BaHg2Bi (Fm-3m) by G0W0 from r2SCAN → quasiparticle band narrowing at the Fermi energy (G₀W₀ on top of r²SCAN) -1 %, G0W0 occupied bandwidth (r2SCAN starting point) 5.89 eV, G0W0 quasiparticle weight at the Fermi level (r2SCAN starting point) 0.738
Cr3MnGa2 (P4mm) by r2SCAN → spectral bandwidth of optical hyperbolicity 0.00 eV, C* 5, L* colour parameter 77, CIELAB red–green component -3, b* 4, plasma energy (minimum over polarisation directions) 1.69 eV
HfZr4C4 (C2/m) by r2SCAN, for the best-conducting or the mean polarisation (remark: above a zero of ε1 at 1.37 eV that is too damped to count) → energy of the lowest-lying plasmon mode for the most conducting or the mean polarization 16.53 eV
BaNiO3-type barium titanium trisulfide, (11$\bar{2}$0) face by r2SCAN+rVV10 → surface energy γ 0.56 J/m2
Ca3 Ge1 N1 (Pm$\bar{3}$m) by r2SCAN → spectral bandwidth of optical hyperbolicity 0.00 eV, C* 18, L* colour parameter 46, CIELAB red–green component -5, b* -17, plasma energy (minimum over polarisation directions) 2.92 eV
Ni4 O12 P3 (P2$_1$/c) by r2SCAN+U → density 4.24 g cm⁻³, E$_{hull}$ (compound itself excluded from the hull) 53 meV/atom, DOS at E$_F$ 0.09 per eV per atom
Ge2 Se3 (R$\bar{3}$m), (0001) face by r2SCAN+rVV10 → workfunction 5.15 eV
rhombohedral LaGaO3 (R-3c) by r2SCANh → net magnetic moment μ 0.00 μB per atom
Br1 Ge1 I1 (P$\bar{3}$m1) by a calculation of effective masses (r2SCAN on HSE06+D3's structure, without spin-orbit coupling) → average effective mass of holes 1.40 m0, m$_h$* along the lightest direction 1.40 m0, effective hole mass m$_h$* along the direction of largest mass 1.41 m0, hole DOS mass 6.82 m0, VB1–VB2 splitting at the VBM 0.30 eV, minimum VB1–VB2 splitting over states near the VBM 0.05 eV
C1 Hf3 Sb1 (Cmcm) by linear response in PBEsol → total EPC strength 0.34
Ru2 Si1 (Pnma) by r2SCAN, from the Fermi surface → directionally averaged Drude plasma energy 3.62 eV
GdPt3 (Pm-3m) by r2SCAN → modulus of elasticity in shear 71 GPa, Young's modulus E 189 GPa
Ge3 Mg2 O8 (P4$_3$32) by r2SCAN+rVV10 → theoretical minimum direct band gap 4.26 eV
Al2 Cr1 Li2 O8 Sb1 (Cm) by HSE06, on the structure from r2SCAN+U → ε$_∞$ 3.45
Hg1 Te2 Y3 (Immm) by r2SCAN+rVV10, with independent particles → extinction coefficient κ of the film at a wavelength of 365 nm 1.71, film refractive index at 365 nm 2.41
Hf2 N3 Sc1 (P$\bar{3}$m1) by the bands' velocities (r2SCAN, with PBEsol's spin-orbit correction) → ħω_p (r²SCAN) 7.07 eV
MgB$_4$ (magnesium tetraboride) (Pnma) by AMSET without the carriers' screening of phonons (r2SCAN's bands fitted to HSE06's, with spin-orbit coupling) → hole mobility at 900 K (AMSET) 38 cm²/(V s), peak thermoelectric power factor (PF) for holes calculated with AMSET at 900 K 9.2 μW/(cm K²), AMSET thermopower at 900 K for 10¹⁹ cm⁻³ hole doping 294 μV K⁻¹, figure of merit zT at 900 K and optimal hole doping, using an assumed value of κ$_l$ 0.54, hole drift mobility along the second-best axis at T = 900 K from AMSET 22 cm²/(V s), intrinsic hole–polar-phonon scattering rate at 900 K 147.0 per ps
Al2 Sn1 Te1 (I$\bar{4}$2d) by HSE06+D3 → net magnetic moment μ 0.00 μB per atom
MnCu5 (C2/m) by r2SCAN → largest local moment 3.83 μ_B, magnetisation μ$_{0M}$ 0.67 T, magnitude of the spin polarisation of the Fermi-level density of states 23 %, lowest energy among non-FM spin configurations, referenced to FM 27 meV per magnetic atom
Ga4 Ni4 Y3 (I$\bar{4}$3m) by r2SCAN, Reuss's bound at 300 K → r2SCAN-calculated K$_{Reuss}$ at 300 K 105.1 GPa
α-NaMnO2 (C2/m), temperature: 300 by Boltzmann equation in the hybrid HSE06 → mean relative phonon linewidth at 300 K (HSE06) 2.8 %, relative weight of the Wigner coherence term in κ$_{lat}$ at 300 K (BTE with the HSE06 hybrid functional) 2.15 %
C3 Ga1 Zr4 (P6$_3$/mmc), (10$\bar{1}$0) face by r2SCAN → workfunction 3.43 eV
Ba1 Nb2 O6 Ti2 (I4/mmm) by r2SCAN → mean atomic volume 12.6 Å³/atom
Er2 S6 Sc3 (C2/m) by r2SCAN → intrinsic coherence length ξ$_0$ from r²SCAN 1821 nm, clean-limit London penetration depth (r2SCAN) 54 nm, r2SCAN product λ⟨ω²⟩ of EPC constant and mean square phonon frequency 242 meV², logarithmic moment ω$_{log}$ of the Eliashberg spectral function at the r2SCAN level 21.0 meV, J$_d$ (clean limit) 1.91 MA/cm²
Ir2 Mn1 (Immm) by phonons alone in PBEsol, with the spins held in order, at 300 K → phonon-limited electrical resistivity at 300 K 18.12 uOhm cm, phonon-limited electron mean free path at 300 K 5.1 nm
CuCrSe$_2$ (copper chromium diselenide) (R3m) by r2SCAN → B$_0$ 83 GPa
N6 W5 (P6$_3$/mcm) by HSE06 → net magnetic moment μ 0.00 μB per atom
Cu1 Pt2 Se4 (Fd$\bar{3}$m), temperature: 300 by Boltzmann equation in r2SCAN+rVV10 → mean relative phonon linewidth at 300 K (BTE, r2SCAN) 1.42 %, coherence fraction κ$_C$/(κ$_P$ + κ$_C$) at 300 K from r2SCAN BTE calculations 2.88 %
LiMnTiO4 (P4322) by r2SCAN+U → B$_0$ 122 GPa
ordered Mg$_{0.5}$Cd$_{0.5}$GeP$_2$ (I$\bar{4}$) by AMSET without the carriers' screening of phonons (r2SCAN's bands fitted to HSE06's, with spin-orbit coupling) → μ$_e$ (n = 10¹⁹ cm⁻³, 900 K, AMSET) 39 cm²/(V s)
Cs2Zn3F8 (C2/m) by HSE06 → theoretical minimum direct band gap 6.73 eV
Ge2 La1 Nb2 (I4/mmm) by r2SCAN → net magnetic moment μ 0.00 μB per atom